Simulation summary

| Formula | Space group | Method | ε′(633 nm) | Imaginary dielectric function ε2(633 nm) |
|---|---|---|---|---|
| calcium platinum silver silicide Ca₂Pt₃AgSi₄ | P4̄m2, No. 115 | r²SCAN | -9.9 | 11 |